{"formula": "ZrNiIn2", "sg": "Cmcm, No. 63", "xc": "r2SCAN", "interband ε2 (0.5 eV)": 42, "interband ε2 (0.75 eV)": 44, "interband ε2 (1 eV)": 39, "interband ε2 (1.25 eV)": 34, "interband ε2 (1.5 eV)": 26, "interband ε2 (2 eV)": 20}
{"formula": "Y4Ga5Si2", "sg": "P2/m, No. 10", "xc": "r2SCAN", "interband ε2 (0.5 eV)": 57, "interband ε2 (0.75 eV)": 42, "interband ε2 (1 eV)": 31, "interband ε2 (1.25 eV)": 24, "interband ε2 (1.5 eV)": 16, "interband ε2 (2 eV)": 18}
{"formula": "MgAg6Ga2", "sg": "C2/m, No. 12", "xc": "r2SCAN", "interband ε2 (0.5 eV)": 83, "interband ε2 (0.75 eV)": 53, "interband ε2 (1 eV)": 27, "interband ε2 (1.25 eV)": 20, "interband ε2 (1.5 eV)": 16, "interband ε2 (2 eV)": 13}
{"formula": "Ni2Sb3", "sg": "R-3c, No. 167", "xc": "r2SCAN", "interband ε2 (0.5 eV)": 47, "interband ε2 (0.75 eV)": 89, "interband ε2 (1 eV)": 58, "interband ε2 (1.25 eV)": 38, "interband ε2 (1.5 eV)": 38, "interband ε2 (2 eV)": 25}